Calculated properties

crystal  case  theory  remark  result
amorphous indium gallium zinc oxide with an atomic ratio of In:Ga:Zn = 3:1:1  O atom (bonded to 1 In, 1 Ga and 2 Zn at 1.91 to 2.47 Å), quenched, defect-free, sample ID 1  r2SCAN  such values missed their lab check; a learned potential made the glass  ¹⁷O quadrupole coupling C_Q (eQV_zz/h) -3.46 MHz; η (EFG) 0.12
amorphous indium gallium zinc oxide with an atomic ratio of In:Ga:Zn = 2:1:2  O atom (bonded to 2 In, 1 Ga and 1 Zn; 3.15 Å from the defect) at interstitial H (charge -1; as H on metal; nearest metals In at 1.8 Å, In at 2.0 Å, In at 3.0 Å, Ga at 3.0 Å and Zn at 3.2 Å)  HSE06 on r2SCAN geometries  such values missed their lab check; a learned potential made the glass; usually not the lowest form at this charge  ¹⁷O quadrupole coupling C_Q (eQV_zz/h) -1.42 MHz